Calculated properties

With WC, we obtain for a molybdenum substitutional on tin (Mo_{Sn}) in Cu3Au-type Pt3Sn (site fraction 1/8) a density of states N(E) averaged over approximately EF ± 0.4 eV of 0.521 states/eV per atom, a spin polarization near the Fermi level of 9.76 %, a net magnetic moment of the simulation cell (spin only) of 0.966 Bohr magnetons and a maximum spin magnetic moment on a single atom of 0.585 Bohr magnetons.
With r²SCAN+SOC, we obtain for α-NbPt3 a density of states N(E) averaged over approximately EF ± 0.4 eV of 0.561 states/eV per atom.
Calculations on Al substituting for Co in ScFeCo2C (P4/mmm) (1 in 12) with HISS yield a density of states N(E) averaged over approximately EF ± 0.4 eV of 0.150 states/eV per atom, a spin polarization near the Fermi level of -15.16 %, a net magnetic moment of the simulation cell (spin only) of 29.32 Bohr magnetons and a maximum spin magnetic moment on a single atom of 2.553 Bohr magnetons.
Calculations on Sb substituting for Ti in TiCr2 (Fd-3m) (1 in 8) with r2SCAN yield a density of states N(E) averaged over approximately EF ± 0.4 eV of 0.601 states/eV per atom.
Calculations on a lithium substitutional on silver (Li_{Ag}) (site 1 of 3) in trigonal Ag2Cu (P-3m1, trigonal) (site fraction 1/24) with PBEsol yield a density of states N(E) averaged over approximately EF ± 0.4 eV of 0.281 states/eV per atom.
With r²SCAN+SOC, we obtain for a neutral sulfur vacancy (V_{S}) in hexagonal Zr4InC2S (P-6m2, hexagonal) (32-atom host supercell) a density of states N(E) averaged over approximately EF ± 0.4 eV of 0.282 states/eV per atom.
With mBEEF, we obtain for hexagonal ZrPtAl (P-62c, hexagonal) a density of states N(E) averaged over approximately EF ± 0.4 eV of 0.448 states/eV per atom.
Calculations on triclinic SnGe4Si (P1, triclinic) with LDA yield a density of states N(E) averaged over approximately EF ± 0.4 eV of 0.063 states/eV per atom.
Calculations on tetragonal Ca2Ru3CoGe4 (P-4m2, tetragonal) with r2SCAN yield a density of states N(E) averaged over approximately EF ± 0.4 eV of 0.533 states/eV per atom.
Calculations on a silicon substitutional on carbon (Si_{C}) (next to 6 Nb) in trigonal Nb3WAl2C2 (P3m1, trigonal) (site fraction 1/8) with r2SCAN yield a density of states N(E) averaged over approximately EF ± 0.4 eV of 0.374 states/eV per atom.
With r2SCAN, we obtain for monoclinic ZrTiCu (Cm, monoclinic) a density of states N(E) averaged over approximately EF ± 0.4 eV of 0.711 states/eV per atom.
With r2SCAN, we obtain for a selenium substitutional on sulfur (Se_{S}) in trigonal Zr2S (P-3m1, trigonal) (site fraction 1/9) a density of states N(E) averaged over approximately EF ± 0.4 eV of 0.426 states/eV per atom.
With r2SCAN, we obtain for a neutral In vacancy in InSn3Te4 (P4/mmm) (32-atom cell) a density of states N(E) averaged over approximately EF ± 0.4 eV of 0.245 states/eV per atom.
With SOGGA, we obtain for tetragonal zirconium monosulfide (P4/nmm, tetragonal) a density of states N(E) averaged over approximately EF ± 0.4 eV of 0.580 states/eV per atom.
With HISS, we obtain for tetragonal Ti3CuZn2 (P4/mmm, tetragonal) a density of states N(E) averaged over approximately EF ± 0.4 eV of 0.713 states/eV per atom.
Calculations on a neutral Ga-on-Zr antisite in Zr2GaSb3 (P-4m2) (24-atom cell) with PBEsol yield a density of states N(E) averaged over approximately EF ± 0.4 eV of 0.485 states/eV per atom.
With r²SCAN+rVV10, we obtain for a neutral hafnium vacancy (V_{Hf}) in monoclinic Hf2ZrNi4Si4 (C2/m, monoclinic) (33-atom host supercell) a density of states N(E) averaged over approximately EF ± 0.4 eV of 0.456 states/eV per atom.
With PBEsol, we obtain for orthorhombic Y7Ni2TeSe (Imm2, orthorhombic) a density of states N(E) averaged over approximately EF ± 0.4 eV of 0.919 states/eV per atom and a mixing energy relative to Y7Ni2Te2 and Y7Ni2Se2 in the Imm2 structure of 1.352 meV atom⁻¹.
With vdW-DF-cx, we obtain for a neutral niobium vacancy (V_{Nb}) in trigonal HfNbTe4 (P-3m1, trigonal) (24-atom host supercell) a density of states N(E) averaged over approximately EF ± 0.4 eV of 0.475 states/eV per atom.
Calculations on a neutral gold vacancy (V_{Au}) in tetragonal Pd2AuIn (P4/mmm, tetragonal) (32-atom host supercell) with PBEsol yield a density of states N(E) averaged over approximately EF ± 0.4 eV of 0.269 states/eV per atom.
Calculations on a neutral palladium-on-magnesium antisite defect (Pd_{Mg}) in tetragonal Mg2ScPd3 (P4/mmm, tetragonal) (24-atom host supercell) with r²SCAN+SOC yield a density of states N(E) averaged over approximately EF ± 0.4 eV of 0.410 states/eV per atom.
Calculations on a neutral Zr vacancy in ZrCr2Al4 (I4/mmm) (28-atom cell) with LDA (remark: doubtful: the cells may differ in a second way, such as a distortion that only some of them made, so their differences needn't come from the stated change) yield a density of states N(E) averaged over approximately EF ± 0.4 eV of 0.726 states/eV per atom.
Calculations on Hg substituting for Ag (next to 4 Ag and 8 Pd) in Pd4Ag3Cu (C2/m) (1 in 12) with TM yield a density of states N(E) averaged over approximately EF ± 0.4 eV of 0.610 states/eV per atom.
Calculations on orthorhombic Sr2RhNi3Sb4 (C222, orthorhombic) with r2SCAN yield a density of states N(E) averaged over approximately EF ± 0.4 eV of 0.594 states/eV per atom.